Computed values

HfTaSi [Pnma], neutral Ta-on-Hf antisite, 24-atom cell, from the pure elements by SevenNet-0 (machine-learned potential) → defect formation enthalpy ΔHf 0.5 eV